Simulation summary

crystal & system & method & remark & preferred charge state for a Fermi level at the valence band top of amorphous HfO₂ [e] & stable charge state with the Fermi level at the conduction band minimum of a-HfO₂ [e] \\
\hline
Al on Hf's site near the interface of amorphous HfO2 on amorphous Al2O3 & 2.2 Å into the amorphous HfO2 from interface 2, at a site bonded to 6 O & HISS & one site in one model; shallow levels aren't counted & 1 & -1 \\